Simulation summary

At the r²SCAN+rVV10 with HSE06 band edges level, cubic carbon(110) on top of orthorhombic ScAlN2(110) [wurtzite (10-10)], coincidence cell 2 shows a valence band offset of C with respect to ScAlN2 of 1.23 eV and a conduction band offset of C with respect to ScAlN2 of 2.32 eV. According to r²SCAN+rVV10 with HSE06 band edges, P63/mmc AgAlO2(10-10) on Pm-3m SrZrO3(110) has a valence band offset of AgAlO2 with respect to SrZrO3 of 1.47 eV and a conduction band offset of AgAlO2 with respect to SrZrO3 of -0.502 eV. At the r²SCAN+rVV10 with HSE06 band edges level, cubic silicon(111) on top of rock-salt lithium fluoride (100), coincidence cell 2 shows a valence band offset of Si with respect to LiF of 5.81 eV and a conduction band offset of Si with respect to LiF of -4.93 eV. According to r²SCAN+rVV10 with HSE06 band edges, P-3m1 Ho2O2Se(0001) on Fm-3m KBr(100) (remark: 4f levels left out) has a valence band offset of Ho2O2Se with respect to KBr of 2.38 eV and a conduction band offset of Ho2O2Se with respect to KBr of -0.172 eV. At the r²SCAN+rVV10 with HSE06 band edges level, tetragonal strontium hydride chloride (001) on top of orthorhombic LaOS(201) shows a valence band offset of SrHCl with respect to LaOS of -1.89 eV and a conduction band offset of SrHCl with respect to LaOS of 0.634 eV. According to r²SCAN+rVV10 with HSE06 band edges, hexagonal cadmium selenide (11-20) on top of rhombohedral magnesium cyanamide (11-20) has a valence band offset of CdSe with respect to MgCN2 of 0.547 eV and a conduction band offset of CdSe with respect to MgCN2 of -3.02 eV. At the r²SCAN+rVV10 with HSE06 band edges level, hexagonal zinc oxide (11-20) on top of monoclinic Lu2WO6(100) shows a valence band offset of ZnO with respect to Lu2WO6 of 1.75 eV and a conduction band offset of ZnO with respect to Lu2WO6 of -0.470 eV. According to r²SCAN+rVV10 with HSE06 band edges, tetragonal La2Pd2O5(100) on top of tetragonal copper indium diselenide (101) has a valence band offset of La2Pd2O5 with respect to CuInSe2 of -1.39 eV and a conduction band offset of La2Pd2O5 with respect to CuInSe2 of 0.730 eV. According to r²SCAN+rVV10 with HSE06 band edges, monoclinic hafnium triselenide (10-1) on top of rhombohedral indium fluoride (10-14) has a valence band offset of HfSe3 with respect to InF3 of 5.30 eV and a conduction band offset of HfSe3 with respect to InF3 of -0.307 eV. At the r²SCAN+rVV10 with HSE06 band edges level, antifluorite sodium telluride (111) on top of hexagonal molybdenum diselenide (0001) shows a valence band offset of Na2Te with respect to MoSe2 of 0.637 eV and a conduction band offset of Na2Te with respect to MoSe2 of 1.96 eV. At the r²SCAN+rVV10 with HSE06 band edges level, cubic strontium titanate (110) on top of trigonal BaMg2P2(0001) shows a valence band offset of SrTiO3 with respect to BaMg2P2 of -2.94 eV and a conduction band offset of SrTiO3 with respect to BaMg2P2 of -1.36 eV. At the r²SCAN+rVV10 with HSE06 band edges level, orthorhombic palladium disulfide (001) on top of hexagonal tungsten diselenide (0001) shows a valence band offset of PdS2 with respect to WSe2 of -0.242 eV and a conduction band offset of PdS2 with respect to WSe2 of -0.752 eV.